Calculations on IrSn₂(311) (space group Fm-3m) (3.8 Å slab) with DFT-r2SCAN yield a mean nearest-neighbour (NN) spacing of 2.567 angstrom, a height difference between the highest and lowest nuclei in the film of 3.265 angstrom and a minimum nearest-neighbour distance of 2.567 angstrom.
Calculations on PbSn (space group I-4m2) with DFT-r2SCAN yield a crystallographic density D_x of 9.003 g/cc, a mean nearest-neighbour (NN) spacing of 3.153 angstrom, an average distance from Sn to its 6 nearest neighbors of 3.181 angstrom and an average distance from Pb to its 6 nearest neighbors of 3.181 angstrom.
Calculations on the (101) surface of CaSnS2 (space group P4/nmm) (7.6 Å film) with DFT-PBEsol yield an electron affinity of 4.02 eV.
Calculations on CHf₂ (space group Fd-3m) with DFT-r2SCAN yield a N(E) within ~0.4 eV of E_F of 0.369 states/eV per atom.
Calculations on a neutral Ta vacancy in Mg5Ta3N8 (space group R-3m) (32-atom cell) with DFT-r2SCAN yield a mean outward NN displacement Δr around the defect of 0.138 angstrom and a largest displacement of a host atom of 0.196 angstrom.
Calculations on AsPVW(010) (space group Pmn2₁) (5.7 Å slab) with DFT (LDA) (remark: doubtful: it includes the strain energy of another functional's geometry) yield a surface formation energy of 2.47 J m-2.
Calculations on CdCl₂Sb₂Te₄Zn (space group C2/m) with DFT-HSE06 (remark: doubtful: the cell and its end members may not have kept one structure) yield an E_mix (ref. CdSbTe₂Cl and ZnSbTe₂Cl, both C2/m) of 14.61 meV per atom.
With r2SCAN+SOC, we obtain for Pb3Sn2SeTe4 (space group I4/mmm) (remark: doubtful: it includes the strain energy of another functional's geometry) an E_f of -0.37 eV atom⁻¹.